DFT results

Task: estimate the DFT (r2SCAN) result for the AlNb2C MAX phase(10-10) surface [P63/mmc, #194] (outermost layer half a layer of C, subsurface Nb2Al).
Answer: surface energy 2.7 J/m2

Task: estimate the r2SCAN+U result for the (0001) surface of ScTiO3 [R-3] (ending in Sc over 3 O).
Answer: surface energy 1.5 J/m2

Q: What does DFT (r2SCAN) give for the (001) surface of Sr2V2O7 [P-1] (ending in O over O and SrO)?
A: The surface energy is 0.6 J/m2.

Task: estimate the DFT (r2SCAN) result for the (101) surface of ErPdSn [Pnma] (ending in Er2PdSn over PdSn).
Answer: surface energy 1.1 J/m2

Q: What does r2SCAN+rVV10 give for the (102) surface of Ba2GdCl7 [P21/c] (ending in 2 Cl over Cl)?
A: The surface energy is 0.3 J/m2.

Task: estimate the DFT (r2SCAN) result for the CoW2B2(011) surface [Immm, #71] (outermost layer half a layer of Co, subsurface WB).
Answer: surface energy 4.0 J/m2

Q: What does r2SCAN+rVV10 give for the CuLaSb2(100) surface [P4/nmm, #129] (outermost layer CuLaSb2, subsurface CuLaSb2)?
A: The surface energy is 1.1 J/m2.

Task: estimate the r2SCAN+rVV10 result for the ordered Cd0.25Zn0.75Se(114) surface [P-4m2, #115] (outermost layer CdZn3Se4, subsurface CdZn3Se4).
Answer: surface energy 0.5 J/m2

Q: What does DFT (r2SCAN) give for the GaZn6Ca2(10-11) surface [P-3m1, #164] (outermost layer Ca, subsurface Zn)?
A: The surface energy is 1.0 J/m2.

Task: estimate the DFT (r2SCAN) result for the Pd5Ba2Ge4(110) surface [Cmce, #64] (outermost layer Pd, subsurface Ge and Ba).
Answer: surface energy 0.9 J/m2

Task: estimate the r2SCAN+U result for the CrCaBaF7(001) surface [P2/c, #13] (outermost layer 3 F, subsurface Ba).
Answer: surface energy 0.4 J/m2

Task: estimate the DFT (r2SCAN) result for the Hf4Ca4O11(010) surface [Pm, #6] (outermost layer half a layer of Ca2O, subsurface 2 O).
Answer: surface energy 1.3 J/m2

Task: estimate the r2SCAN+U+rVV10 result for the (100) face of K2CoCl4 (potassium tetrachlorocobaltate) [P21/c, #14] (outermost layer K, subsurface Cl).
Answer: surface energy 0.2 J/m2

Q: What does DFT (r2SCAN) give for the Na2CrO4·4H2O(011) surface [P21/c, #14] (outermost layer H, subsurface half a layer of O, half a layer of O, H, NaH2 and OH2)?
A: The surface energy is 0.3 J/m2.

Q: What does r2SCAN+U give for the (110) face of Cs3Co(NO2)6 (cesium cobaltinitrite) [Fm-3, #202] (outermost layer O (out of N2O), subsurface 2 O, 2 N (out of N2O) and O)?
A: The surface energy is 0.2 J/m2.

Task: estimate the DFT (r2SCAN) result for the (100) surface of BaPtGe [P213] (ending in Pt over Ba).
Answer: surface energy 0.9 J/m2

Task: estimate the DFT (r2SCAN) result for the (100) surface of GaP3O9 [P21/c] (ending in 2 O over Ga).
Answer: surface energy 0.6 J/m2

Task: estimate the r2SCAN+rVV10 result for the (0001) surface of Bi4In2S9 [P-3c1] (ending in Bi over 3 S and In).
Answer: surface energy 0.4 J/m2